HSE06 + SOC run on Ag2HgGeO4 (space group No. 42) finished: undoped carriers of each sign (600 K) = 3.9e+16 per cm³, undoped carriers of each sign (900 K) = 1.1e+18 per cm³